DFT results

When ordered Ta0.5Nb0.5O2 (No. 12) is calculated with r2SCAN, the net magnetic moment is 0.00 μB per atom.
When LaGdSiO5 (No. 14) is calculated with HSE06, the calculated band gap is 6.33 eV.